Computed values

isolated Bi atom adsorbed on the basal plane of single-layer 1T-PtSe2, adsorption only, no surface reaction by r2SCAN+rVV10 (remark: this method missed its lab check) => binding energy against the free atom (positive if bound) 0.62 eV
single Au adatom on hydroxylated monoclinic HfO2(-111), with 2.3 terminal OH and 2.3 bridging OH per nm², adsorption only, no surface reaction by rev-vdW-DF2 (remark: the same calculation in r2SCAN+rVV10 missed its lab check) => binding energy against the free atom (positive if bound) 0.98 eV
isolated Mg atom adsorbed on the basal plane of single-layer 1T-HfS2, adsorption only, no surface reaction by DFT (PBEsol) (remark: the same calculation in r2SCAN+rVV10 missed its lab check) => binding energy against the free atom (positive if bound) 1.75 eV
Sn adatom/4H-SiC(0001):H (one H on each outermost Si), adsorption only, no surface reaction by r2SCAN+rVV10 (remark: this method missed its lab check) => binding energy against the free atom (positive if bound) 0.51 eV